cubic Ir in Fm-3m, No. 225, (111) cleavage through a layer of interstitial He, 3.91 He atoms/nm² (1 per 4 primitive surface cells), charge-neutral supercell, cleaved between atomic layers 2.22 Å apart
functional: r2SCAN+rVV10 on r2SCAN geometries
remark: not checked against measurements
change in the rigid work of separation per He atom (from the pure crystal's): -3.62 eV
peak traction (in rigid separation, estimated at r2SCAN's peak opening): 24.8 GPa
relative change in the peak traction (from the pure crystal's, estimated at r2SCAN's peak opening): -45.0 %